Simulation summary

ZrSi2 (space group Cmcm), Sb on Si's site, the lowest of the inequivalent sites by RPBE on r2SCAN geometries (remark: not checked against measurements) → dissolution energy of Sb with elemental bulk Sb and Si as reference states 0.91 eV
extra Ir atom in organosilicate low-k glass (SiCOH) with one methyl group bonded to each Si, charge state q = -1, electron chemical potential at midgap, average over the cells' most stable sites by HSE06 on r2SCAN geometries (remark: not checked against measurements; the glass is a bond-switching model) → solution energy relative to a free Ir atom -1.70 eV
an extra W atom in amorphous GeS2, charge +4, Fermi level at mid-gap, mean over cells' lowest sites by r2SCAN (remark: not checked against measurements; a learned potential made the glass; the guest binds to a flaw of the glass in some cells) → insertion energy relative to bulk W 4.20 eV, solution energy relative to a free W atom -3.73 eV
Ti5Si3 (space group No. 193), In incorporated on the Ti sublattice (In(Ti)), lowest-energy inequivalent site by r2SCAN (remark: not checked against measurements) → dissolution energy of In with elemental bulk In and Ti as reference states 1.90 eV
RhSi (space group Pnma), Ag on Si's site by RPBE on r2SCAN geometries (remark: not checked against measurements) → dissolution energy of Ag with elemental bulk Ag and Si as reference states 3.28 eV
Ta2C (space group No. 164), Nb incorporated on the Ta sublattice (Nb(Ta)) by PBEsol on r2SCAN geometries (remark: not checked against measurements) → dissolution energy of Nb with elemental bulk Nb and Ta as reference states 0.17 eV
Mo2C (space group Pbcn), interstitial Ti by optB86b-vdW on r2SCAN geometries (remark: not checked against measurements) → heat of solution of Ti from bulk titanium 3.94 eV
interstitial W in amorphous Si3N4, charge state q = +3, electron chemical potential at midgap, average over the cells' most stable sites by DD-PBE0 on r2SCAN geometries (remark: not checked against measurements; a learned potential made the glass; the guest binds to a flaw of the glass in some cells; the glass settled further in some cells) → solution energy relative to a free W atom -2.92 eV